At the DFT (r2SCAN) level, interstitial Ir (Ir_i) in alpha-alumina (net spin 0 μB at charge +1 and 1 μB at charge 0) (remark: one charge is never the lowest (negative U); this method missed its lab check) shows a transition level above valence band (+1/0) of 4.61 eV and a transition level below conduction band (+1/0) of 2.54 eV. At the rev-vdW-DF2 level, vanadium on W's site in free-standing monolayer WSe2 (2H) under 2% biaxial compression (remark: such values missed their lab check) shows a transition level above valence band (0/-1) of 0.47 eV, a transition level below conduction band (0/-1) of 1.08 eV and a transition level relative to the vacuum level (0/-1) of -4.77 eV. At the DD-RSH-CAM level, interstitial Si (Si_i) in rutile (titanium dioxide) (remark: a lower state may be missing; this method missed its lab check) shows a transition level above valence band (+4/+3) of 3.83 eV and a transition level below conduction band (+4/+3) of 0.25 eV. According to HSEsol, a vacancy of O next to a vacancy of Zn in wurtzite ZnO (P63mc) (in its lowest form at each charge) (remark: not checked against measurements) has a transition level above valence band (+1/0) of 0.38 eV, a pressure coefficient of the transition level's height above the valence band (+1/0) of -14 meV/GPa and a pressure coefficient of the transition level's depth below the conduction band (+1/0) of 29 meV/GPa. At the DD-RSH-CAM level, a substitutional Ge impurity at the Hf site (Ge_Hf) in ordered Hf0.5Zr0.5O2 (Cmmm) shows a transition level above valence band (+1/0) of 1.48 eV, a transition level below conduction band (+1/0) of 4.97 eV, a transition level above valence band (0/-2) of 4.74 eV and a transition level below conduction band (0/-2) of 1.71 eV. At the r2SCAN with HSE06 band edges level, interstitial Ti (Ti_i) in alpha-silicon nitride (remark: a lower state may be missing; less sure for a partly filled d or f shell; the host's gap may be too narrow) shows a transition level above valence band (+2/+1) of 3.67 eV, a transition level below conduction band (+2/+1) of 2.46 eV, a transition level above valence band (+1/0) of 4.58 eV and a transition level below conduction band (+1/0) of 1.55 eV. According to DD-RSH-CAM, a substitutional P impurity at the O site (P_O) in dysprosium oxide (Dy2O3) (Ia-3) (remark: the host's gap may be too wide; this method missed its lab check; 4f levels left out) has a transition level above valence band (+1/-1) of 4.41 eV and a transition level below conduction band (+1/-1) of 2.33 eV. According to r2SCAN+rVV10 with HSE06 band edges, F on Te's site in α-As2Te3 (C2/m) (on the 4i site with 3 As neighbours at a mean 2.82 Å) (remark: spin-orbit coupling matters here, and is left out; this method missed its lab check) has a transition level above valence band (+1/-1) of 0.54 eV and a transition level below conduction band (+1/-1) of 0.22 eV.